1. MnFeC2O6 (R32, no. 155), 2/2 superlattice: PBEsol (remark: not the ground state) incompressibility 118 GPa
2. ordered TiMo0.5W0.5C (P3m1, no. 156), 1/1 superlattice: MACE-MPA-0 (machine-learned potential) incompressibility 261 GPa
3. MgVP2 (P6_3/mmc, no. 194): PET-OMat-S (machine-learned potential) incompressibility 97 GPa
4. tetragonal WSi2 (I4/mmm, no. 139): PBE incompressibility 218 GPa [observed: bulk modulus 222 GPa]
5. Hf3Zr3C2N2 (R3), 2 + 2 superlattice: MACE-MPA-0 (machine-learned potential) incompressibility 201 GPa
6. Mg2Cu2SnSb (P-4m2, no. 115), 1/1 superlattice: PET-OMat-S (machine-learned potential) incompressibility 67 GPa
7. ordered Ta0.5Nb0.5SiC2 (P3m1, no. 156), 1/1 superlattice: PET-OMAD-S (machine-learned potential) incompressibility 198 GPa
8. HfScN2 (P4/mmm), 1 + 1 superlattice: rev-vdW-DF2 incompressibility 249 GPa
9. NiPdGe2 (P21/m), 1 + 1 superlattice: MACE-MPA-0 (machine-learned potential) incompressibility 114 GPa
10. AgCuNiSn (Pm, no. 6), 2/2 superlattice: MACE-MPA-0 (machine-learned potential) incompressibility 99 GPa
11. AlGaNP (Pc, no. 7), 2/2 superlattice: PET-MAD-S 1.6 (machine-learned potential) incompressibility 115 GPa
12. ordered W0.5Mo0.5SeS (P-6m2, no. 187), 2/2 superlattice: GFN1-xTB (tight binding) incompressibility 54 GPa